Formula  Space group  Theory  Mean density of states in a window of roughly ±0.4 eV centred on EF [states/eV per atom]
orthorhombic Pd3NiZr4Sb4  Fmm2, #42  optB88-vdW  0.773